Calculated properties

ωB97M-V//PBE0-D3(BJ) predicts that gaseous MnCp2 (remark: a ground state's spin is unsure) has an energy of the doublet relative to the sextet of 0.1 kJ/mol.